Computed values

rhombohedral LaAlO<sub>3</sub>, titanium substituting for aluminum, charge +1, atom: O with 1 Al at 1.91 Å, 1 Ti at 1.94 Å and 4 La at 2.53 to 2.94 Å, 1.9 Å from the defect | PBEsol ΔSCF on r2SCAN geometries (remark: such values missed their lab check) | core-level O 1s binding-energy shift (relative to the perfect crystal) 0.28 eV
hydroxylated monoclinic HfO2(-111), with 2.3 terminal OH and 2.3 bridging OH per nm², F atom (bonded to Hf of the surface; accepting an H bond from O) of reacted SiMe3F (split into C3H9Si (on O) and F (on Hf)), coverage 0.76 per nm² | r2SCAN on r2SCAN+rVV10 geometries (remark: other products may be lower) | Bader charge of F (ground state) -0.75 e | Bader charge of F (with the core hole, counting its charge) 0.00 e | adsorbate's gain of Bader electrons with the core hole (which overstates the charge transfer) 0.20
AlH(CH<sub>3</sub>)<sub>2</sub>* dissociation into Al(CH<sub>3</sub>)<sub>2</sub>* and H* on Al-terminated Al<sub>3</sub>Ti(110) with 10.0 preadsorbed Cl atoms per nm², slab area 1.4 × 10⁻¹⁴ cm² per cell | RPBE//rev-vdW-DF2 (remark: the layer has a lower arrangement that the search missed; the barrier may be far too high, as the path may not begin at the reactant's lowest pose; the saddle has no imaginary mode on a rigid slab; the surface itself rearranges; may include a further rebuilding of the surface; any barrier to entering the layer is left out) | energy of the transition state relative to the gas-phase reactant -0.18 eV
(O<sub>2</sub>)_i in a-GaZnO (Ga:Zn = 1:1), averaged over sites neighbouring voids | HISS (remark: a learned potential made the glass; not checked against measurements; it may sooner change its charge at most sites; a lower hop is often missed; one hop doesn't show how mobile it is) | lowest single-hop barrier (charge 0, O2 moves to another place) 1.29 eV
amorphous In-Ga oxide (In:Ga = 1:5), Ga atom (bonded to 4 O; 3.65 Å from the defect) at interstitial H (charge -1; as H on metal; nearest metals Ga at 1.6 Å, In at 2.3 Å, Ga at 3.0 Å, In at 3.1 Å and Ga at 3.2 Å) | LAK on r2SCAN geometries (remark: such values missed their lab check; a learned potential made the glass; usually not the lowest form at this charge) | quadrupole coupling C_Q of ⁷¹Ga -18.1 MHz
fluorine incorporated in place of oxygen in an amorphous oxide of In, Ga and Zn in the atomic ratio 1:3:6, O site whose first coordination shell was In, Zn, In and In at 2.12, 2.15, 2.29 and 2.41 Å, respectively | DD-PBE0 (remark: a learned potential made the glass; not checked against measurements; one site in one model) | Fermi level, counted upwards from the conduction band minimum, at which the ion takes two electrons and parts into a neutral O vacancy and a distant ion (charge +1) -0.01 eV
H_i defect in amorphous In-W oxide, cation ratio In:W = 14:1, mean value for oxygen sites that each bond to 2 indium atoms | r2SCAN meta-GGA (remark: a learned potential made the glass; not checked against measurements) | energy relative to the average O site (charge +1) 0.19 eV
wurtzite ZnO(0001) film sandwiched between two Ni(111) electrodes under short-circuit boundary conditions, t<sub>FE</sub> = 8 cation layers, Ni (FCC) strained to match the FE, single domain, abrupt metal/FE interfaces | RPBE on r2SCAN+rVV10 geometries (remark: the same calculation in r2SCAN+rVV10 missed its lab check; a band edge is near the Fermi level in r2SCAN+rVV10, so carriers may spill into the film; includes any change in the interface's bonding) | change in the electron barrier on polarization switching (pointing away from the electrode minus toward it) -0.72 eV
MoCl<sub>5</sub> on the (110) surface of molybdenum precovered with 14.3 aluminum atoms per nm², slab area 1.12 × 10⁻¹⁴ cm² per cell | rev-vdW-DF2 (remark: it may split as it lands) | shortest bond from adsorbate Mo to surface Al 2.56 Å | shortest bond from adsorbate Cl to surface Al 2.27 Å | longest Mo-Cl bond length within the adsorbate 2.71 Å
TiSi<sub>2</sub> in Cmcm, No. 63, molybdenum diffusing by the vacancy mechanism, replacing titanium, paired with a titanium vacancy, axes a < c < b, rich limits from the pure elements or spontaneous vacancy formation, competing compounds not considered | r2SCAN meta-GGA (remark: this method missed its lab check; diffusion in real samples may be far faster) | activation energy of diffusion with equilibrium vacancies (Ti-rich) 7.80 eV | activation energy of diffusion with equilibrium vacancies (Si-rich) 6.39 eV
reaction Al(C2H5)(Cp)* → Al(C2H5)* + (Cp)* on Al/Ru-terminated RuAl(110) | harmonic transition-state theory on RPBE//rev-vdW-DF2 | log10 of the backward rate constant in s⁻¹ (300 °C, per site at unit coverages) 7.5
Ta(NtBu)(NEt2)3 adsorbed on Si0.5Ge0.5(100)-(2×1), with one Cl on each dimer atom, adsorbed without dissociation, 0.41/nm² | r2SCAN+rVV10 (remark: the gap nearly closes, so it's sensitive to the cell and method; one random arrangement of the alloy) | deformation energy of the surface 0.01 eV | deformation energy of the adsorbate 0.07 eV | interaction energy of the deformed adsorbate and surface -0.80 eV | nonlocal dispersion term of the adsorption energy -0.63 eV
ordered Mg<sub>0.5</sub>Zn<sub>0.5</sub>O in Pmc2<sub>1</sub>, No. 26, lithium substituting for zinc, chemically ordered alloy | r2SCAN with HSE06 band edges + a polaron self-interaction correction (remark: such peaks were too low in GaN; this method missed its lab check on levels) | emission peak if radiative (electron capture at charge 0) 1.86 eV
rutile GeO2 (P42/mnm) with Hf on 2.08% of the Ge sites (7.5×10²⁰ cm⁻³), periodic array of neutral dopants, at the undoped r2SCAN lattice, no spin-orbit coupling | r2SCAN meta-GGA (remark: not checked against measurements) | mean energy of the Hf d level in the conduction band (above the valence band edge) 4.82 eV | bottom of the Hf d level in the conduction band (above the valence band edge) 4.76 eV | top of the Hf d level in the conduction band (above the valence band edge) 5.00 eV | filling of the Hf d level in the conduction band 0.0 % | share on Hf of the Hf d level in the conduction band 42 %
aqueous cleavage of the Si-H bond of SiH-H on an edge of a ten-atom cage cut from silicon and capped with H, as on a (100) face (a cluster model of silicon) by HF with H3O⁺, direct mechanism with no adduct intermediate, 3 additional explicit waters, preformed etchant complex at 1 mol/L | PBE0-D3(BJ)/SMD//B3LYP-D4 (remark: this method missed its lab check) | Gibbs energy of the reactant complex relative to the separated reactants (25 °C) 28.5 kJ/mol | Gibbs energy of the transition state relative to the separated reactants (Si-F forms, Si-H breaks and 3 H transfers, 25 °C) 97.4 kJ/mol | Gibbs energy of the product complex relative to the separated reactants (25 °C) -28.0 kJ/mol
baddeleyite (ZrO<sub>2</sub>), carbon substituting for oxygen, 3-fold Zr-coordinated O site, mean distance 2.09 Å, total magnetic moment 2 μB for q = +2 and 1 μB for q = +1, metastable configuration for q = +1 | DD-r2SCAN (remark: one charge is never the lowest (negative U); the spin is unsure; the host also self-traps holes; such values missed their lab check) | vertical emission energy if radiative (hole capture at charge +1) 2.34 eV | vertical photoionization energy (hole release from charge +2) 4.49 eV
α-cristobalite SiO<sub>2</sub>(101) with single silanols (one OH per surface Si) at 4.9 per nm², reaction O-Fe(C5H5)* + H2O → O-Fe(OH)* + CpH (co-reactant's ligand exchange; following O-H* + FeCp2 → O-Fe(C5H5)* + CpH; the grafted Fe is bonded to one O and one OH of the surface), slab model with a 1.63 nm² lateral cell | transition-state theory on rev-vdW-DF2//r2SCAN+rVV10 (remark: r2SCAN+rVV10 missed its lab check on barriers; the products lie above the transition state) | log10 of the rate constant of crossing the barrier in s⁻¹ (from an intermediate, 300 °C) 7.0 | log10 of the rate constant of crossing the barrier in s⁻¹ (from an intermediate, 400 °C) 7.8
reaction Ru(cymene)(chd)* → Ru(chd)* + cymene* on Ru(0001) precovered with 5.0 H per nm², 1.59 nm² cell, chd: 1,3-cyclohexadiene, cymene: p-cymene | harmonic transition-state theory on optB88-vdW//rev-vdW-DF2 (remark: the same calculation in rev-vdW-DF2 missed its lab check on clean surfaces' barriers; the search may have missed a lower arrangement of the layer; any barrier to entering the layer is left out; DFT didn't follow the whole path; may be too fast, as any rise to the separated fragments isn't counted) | log10 of the reaction probability per collision from the gas (300 °C, if the layer doesn't block it) 0.0
otherwise clean GaN(10-10), strained by −1.5% in its plane, reaction CH3* + H* → CH4(g) (recombinative desorption) at two bonded surface atoms (Ga-CH3 and N-H), 1.28 nm² cell | transition-state theory on HSE06-D3(BJ)//r2SCAN+rVV10 (remark: r2SCAN+rVV10 missed its lab check on barriers) | log10 of the rate constant of crossing the barrier in s⁻¹ (700 °C) 1.0 | log10 of the rate constant of crossing the barrier in s⁻¹ (900 °C) 3.1 | log10 of the rate constant of crossing the barrier in s⁻¹ (1100 °C) 4.6
polar orthorhombic (Pca21) Hf0.5Zr0.5O2 with Sc on 3.12% of the cation sites and F on 1.56% of the anion sites, stress-free, one quasi-random Zr16Hf15ScO63F cell, uniform polarization reversal through the tetragonal structure | DFT-LDA (remark: the same calculation in r2SCAN+rVV10 missed its lab check; real films switch at far lower fields) | intrinsic coercive field from the path's steepest slope (forward) 14.6 MV/cm | intrinsic coercive field from the path's steepest slope (backward) 14.1 MV/cm
gas-phase ion-pair formation e⁻ + AlCl2(iPr-amd) → AlCl2⁻ + iPr-amd⁺ (rearranged) + e⁻, iPr-amd: N,N'-diisopropylacetamidinato | ωB97M-V//ωB97X-D3(BJ) (remark: not checked against measurements) | thermochemical threshold energy at 0 K 8.60 eV
an N vacancy with added O near the interface of Si3N4 on the polar faces of Al0.25Ga0.75N, 3.9 Å into the Al0.25Ga0.75N from interface 1, the metal face, (0001), of Al0.25Ga0.75N against Si3N4 | HSE06 hybrid DFT (remark: one site in one model) | net spin moment (charge state +1) 0.00 μB | length of the O atom's shortest bond, to Ga (charge state +1) 2.011 Å | intrinsic atomic orbital (IAO) charge of the O atom (charge state +1) -0.70 e
β-Ga<sub>2</sub>O<sub>3</sub>, calcium–lithium complex (Ca<sub>Ga</sub>–Li<sub>i</sub>), lowest-energy structure taken separately for each charge | HSE06 hybrid DFT (remark: not checked against measurements) | relaxation volume (charge 0) 18.4 Å³ | slope of the formation energy with tensile biaxial strain in the (001) plane (charge 0) -387 meV/% | slope of the formation energy with tensile strain under uniaxial stress along [100] (charge 0) -154 meV/%
free-standing (0001) film of 6 cation layers cut from hexagonal (P-3m1) La<sub>2</sub>O<sub>3</sub>, indexed on a 3.9 × 3.9 × 6.1 Å cell, 2×2 cell, bare, doped with 2 N for O and 1 O vacancy per 53 Å² cell, dopants in the outermost cation layer | r2SCAN+rVV10 (remark: this method missed its lab check) | segregation energy from the film's middle (negative if favorable) -0.242 eV per N